DFT results

With r²SCAN+SOC, we obtain for Ti3Mo2Si3 (Amm2) a D(E) averaged from about 0.4 eV below to about 0.4 eV above EF of 0.687 states/eV per atom. Calculations on Cu2CaO3 (Pmmn) with DFT-PBEsol yield a D(E) averaged from about 0.4 eV below to about 0.4 eV above EF of 0.282 states/eV per atom. With HISS, we obtain for selenium at the phosphorus position (Se_P) in Cu2PS4 (I-42m) (1-in-8 replacement) (remark: doubtful: it relaxed to a cell whose proportions differ from the given one's by over 8%) a D(E) averaged from about 0.4 eV below to about 0.4 eV above EF of 0.488 states/eV per atom. With DFT (r2SCAN), we obtain for Nb2BGe (P6_3/mmc) a D(E) averaged from about 0.4 eV below to about 0.4 eV above EF of 0.446 states/eV per atom.